At the r2SCAN level, W6ZnSi in No. 200 shows a ρ_calc of 16.57 g/cm^3, an average nearest-neighbor distance ⟨dNN⟩ of 2.532 Å, an a-axis lattice constant of 4.931 Å and a ⟨dNN⟩ (Zn site, 12-fold coordination) of 2.759 Å.

At the PBEsol level, Sc4MgZn3Sn4 in No. 44 shows a formation energy from the elements of -0.47 eV atom⁻¹.

According to PET-OMat-S+D3(BJ) (machine-learned potential), Hg2Te2Se3S in No. 8 (-0.75% biaxial strain in the (001) plane) has a frequency of the lowest Γ-point optical mode (negative values denote imaginary frequencies) of 39.66 cm-1.

According to MACE-MPA-0 (machine-learned potential), Sc8Zr2ZnIn in No. 139 has a bulk elastic modulus of 54 GPa.

At the vdW-DF3-opt1 level, InGa2B2P5 in No. 160 (at 1.5 GPa) shows a calculated bandgap energy of 0.21 eV.

At the r2SCAN+D3(BJ) level, Na2MgZrTe4 in No. 10 shows a directionally averaged hole effective mass (harmonic mean) of 0.331 m₀.

At the HSE06 level, InAl2N3 in No. 156 (+1% uniaxial strain along [0001]) shows a calculated bandgap energy of 2.22 eV.

According to rev-vdW-DF2, Sr3Ca3GeS8 in R-3m has an average electron effective mass of 0.27 m₀.